DFT results

Formula	Space group	Method	Single-crystal elastic constant C44 [GPa]	Single-crystal elastic constant C55 [GPa]	Single-crystal elastic constant C66 [GPa]
Ca3Ti2O7	Imm2	r²SCAN	86.3	69.1	89.3